Calculated properties

Ni2Al3 in P-3m1, interstitial I, other low-energy I position, neighbour shell 6 Al/4 Ni, with host Al/Ni displaced from ideal sites, 0.71 Å from the nearest ideal Al site; DFT (r2SCAN); shortest I-Al distance 2.54 Å; shortest I-Ni distance 2.56 Å; distance of I from the nearest vacated Ni site 1.9 Å